When interstitial Li (Liᵢ) in alpha-gallium nitride is calculated with DD-RSH-CAM, the nearest-neighbour Li–N distance, charge state +1 is 1.94 Å.